Simulation summary

With r²SCAN+rVV10+SOC, we obtain for the CuGePS(11-20) surface [R3m] (film thickness 5.6 Å) an E_vac − EF of 5.4 eV.

With DFT (r2SCAN), we obtain for the Rb2AgRhCl6(10-10) surface [P-3m1] (film thickness 12.0 Å) a valence band maximum below the vacuum level of 5.2 eV.

Calculations on a neutral Ti vacancy (next to 5 Nb and 5 Ti) in Ti3Nb2 [I4/mmm] (25-atom cell) with DFT (PBEsol) yield a DOS near EF (about ±0.4 eV) of 1.373 states/eV per atom.

With DFT (PBEsol), we obtain for neutral antisite Ge on the Hf sublattice (Ge_Hf) in Na2GeHfSe4 [P2/m] (32-atom supercell, elemental reference states) an E_f of 3.6 eV.

With hybrid DFT (HSE06), we obtain for a Fe atom occupying a Si lattice site (Fe_Si) in BaSi2 [P6/mmm] (1/24 substitution) a DOS near EF (about ±0.4 eV) of 0.376 states/eV per atom, a near-EF spin polarization of -2.85 %, a total spin moment per cell of 2.639 μB and a highest spin moment of any atom of 2.963 μB.

Calculations on Cu3AsTe4 [I-42m] with DFT (r2SCAN) yield a lattice parameter along the a axis of 5.978 angstrom and a lattice constant c of 11.87 angstrom.

With hybrid DFT (HSE06), we obtain for the CoPt4Ni4(100) surface [I4/mmm] (film thickness 4.0 Å) a DOS near EF (about ±0.2 eV) of 0.265 states/eV per atom, a near-EF spin polarization of -0.91 % and a highest spin moment of any atom of 2.503 μB.

Calculations on the Sn2Si5(100) surface [C2/m] (H-terminated 16.4 Å slab) with DFT (PBEsol) yield a CBM depth below vacuum of 4.1 eV.

With DFT (LDA), we obtain for MnZnSnO4 [Imma] a DOS near EF (about ±0.4 eV) of 0.202 states/eV per atom and a highest spin moment of any atom of 4.235 μB.

With OFR2, we obtain for HfZr4NbN6 [P3m1] a DOS near EF (about ±0.4 eV) of 0.347 states/eV per atom.

With r²SCAN+rVV10, we obtain for Co substituting for Ga in Ga2S3 [I41md] (1 in 16) a total spin moment per cell of 4 μB and a highest spin moment of any atom of 2.577 μB.

Calculations on neutral interstitial As (As_i) in HfAsO4F [C2/m] (28 atoms per supercell) with WC yield a total spin moment per cell of 1 μB and a highest spin moment of any atom of 0.325 μB.

Calculations on the (010) surface of RbSnCl3 [Amm2] (19.0 Å film) with PBEsol+D3 (remark: doubtful: it includes the strain energy of another functional's geometry) yield a surface energy per unit area of 0.1 J/m^2.

With OFR2, we obtain for S substituting for N (next to 4 In) in In2AlNP2 [P1] (1 in 4) a calculated energy separation between the highest filled and lowest empty states of 0.000 eV.

With HLE16, we obtain for the InGaSSe(100) surface [Pmn2_1] (film thickness 5.8 Å) a CBM depth below vacuum of 5.6 eV.

With DFT (r2SCAN), we obtain for the AgTaO3(100) surface [P4/mbm] (film thickness 8.3 Å) a surface energy per unit area of 1.2 J/m^2.

Calculations on K3Rb5Pd4S4Se4 [P1] with hybrid DFT (HSE06) yield a calculated bandgap of 2.1 eV.

Calculations on the (100) surface of MgZrSb [P4/nmm] (10.8 Å film) with hybrid DFT (HSE06) yield an E_vac − EF of 4.0 eV.

Calculations on a neutral Ag interstitial in SrAg2BiF8 [P-1] (36-atom cell) with DFT (PBEsol) (remark: doubtful: the average over energy may be far from the value at the Fermi level itself, and can even change the other way) yield a DOS near EF (about ±0.4 eV) of 0.513 states/eV per atom.

Calculations on SnFBr [P2_1/m] with r²SCAN+rVV10 yield a lattice parameter along the a axis of 6.188 angstrom, a unit-cell edge length b of 4.343 angstrom and a lattice constant c of 6.358 angstrom.

With DFT (r2SCAN), we obtain for a Cd atom occupying a Ta lattice site (Cd_Ta) in TaAs [I4_1md] (1/18 substitution) an energy of substitution of 3.4 eV.

With DFT (PBEsol), we obtain for Pb6Sn6S8TeSe3 [Cm] an average distance from Se to its 6 nearest neighbors of 2.992 angstrom and an average distance from Te to its 6 nearest neighbors of 3.111 angstrom.

Calculations on a Hf atom occupying a Ta lattice site (Hf_Ta) (next to 4 Ga, 8 Ta and 3 Zr) in ZrTa3Ga2 [Fmm2] (1/18 substitution) with DFT (r2SCAN) yield a lattice parameter along the a axis of 5.169 angstrom, a unit-cell edge length b of 9.102 angstrom, a lattice constant c of 8.966 angstrom, a ⟨dNN⟩ (dopant site, 15-fold coordination) of 3.126 angstrom and a volumetric strain based on volume per atom of 0.556 %.

With vdW-DF, we obtain for a Sn atom occupying an In lattice site (Sn_In) (site 2 of 5) in In5GaAs2Sb4 [Cm] (1/15 substitution) (remark: doubtful: it includes the strain energy of another functional's geometry) an energy of substitution of 0.6 eV.